Computed values

r2SCAN with semicore states gives an In atom (bonded to 5 O at 2.10 to 2.26 Å) in amorphous 3:1:1 indium-gallium-zinc oxide (pristine, quenched model 8) (remark: such values missed their lab check, which had only other elements; a learned potential made the glass) a quadrupole coupling C_Q of ¹¹⁵In of -188 MHz.